1. gas-phase dissociative ionization e⁻ + BCl(NMe2) → B(NMe2) + Cl⁺ + 2 e⁻: B2GP-PLYP-D3(BJ)//ωB97X-D3(BJ) (remark: not checked against measurements) thermochemical threshold at 0 K 16.67 eV